Calculated properties

RhZr3S6 (R-3) was studied in DFT (r2SCAN), where its maximum ρλ over the transport axes equals 82.6 ×10⁻¹⁶ Ω m².
Zr3OsCu (Cmcm) was studied in DFT (r2SCAN), where its maximum ρλ over the transport axes equals 23.6 ×10⁻¹⁶ Ω m².